Calculated properties

Formula & Symmetry & Case & Functional & Remark & Barrier to long-range 3D migration [eV] & Highest saddle-point energy along the Au diffusion path relative to bulk Au [eV] & Energy of the true interstitial relative to the lowest-energy configuration, in which it occupies a host site [eV] & Interstitial migration energy E$_m$ along a path that never takes a substitutional site [eV] \\
\hline
NbC & Fm$\bar{3}$m, No. 225 & Au interstitial migration & RPBE on r²SCAN geometries & not checked against measurements; the ideal crystal is unstable in this method & 3.78 & 12.10 & 1.97 & 1.81 \\